crystal  space group  method  result
PbCdSn2Te4  C2/m  PET-OMat-S (machine-learned potential)  modulus of rigidity (Hill average) 13.96 GPa; E_Hill 37.49 GPa; VRH Poisson's ratio 0.343; longitudinal sound velocity vl (polycrystalline) 2.929 km s⁻¹; isotropic aggregate VS 1.431 km s⁻¹; ΘD (elastic) 150.0 K
Cu7GaSi2 (copper gallium silicide)  I4/mmm, no. 139  MACE-MPA-0 (machine-learned potential)  modulus of rigidity (Hill average) 35.61 GPa; E_Hill 96.58 GPa; elastic constant C11 184.2 GPa; elastic constant C12 45.77 GPa; elastic constant C13 102.9 GPa; elastic constant C33 138.1 GPa
Co3Cu2Al2  R3m  MACE-MPA-0 (machine-learned potential)  modulus of rigidity (Hill average) 59.35 GPa; E_Hill 156.3 GPa; elastic constant C11 240.1 GPa; elastic constant C12 115.9 GPa; elastic constant C13 85.62 GPa; elastic constant C33 230.9 GPa
Rb3TcO4  I-42m  SG4  modulus of rigidity (Hill average) 9.91 GPa; E_Hill 26.43 GPa; elastic constant C11 64.49 GPa; elastic constant C12 20.53 GPa; elastic constant C13 20.77 GPa; elastic constant C33 22.59 GPa